Computed values

Task: estimate the harmonic transition-state theory on optB88-vdW//rev-vdW-DF2 result for splitting of surface-bound AlH(acac) into AlH* and acac* at Rh(111) (acac: acetylacetonate) (remark: the same calculation in rev-vdW-DF2 missed its lab check on barriers).
Answer: log10 of the forward rate constant in s⁻¹ at 200 °C -7.1, log10 of the forward rate constant in s⁻¹ at 300 °C -3.9, log10 of the forward rate constant in s⁻¹ at 400 °C -1.7 and 300 °C reverse rate constant per site at unit coverages, log10(k/s⁻¹) 10.6